Hf8CN4 in R-3m by DFT (r2SCAN) => formation energy -1.36 eV per atom
LaCd12Zn3NTe15 in R3m by HSEsol => density 5.89 g/cm³, energy above competing phases 64 meV/atom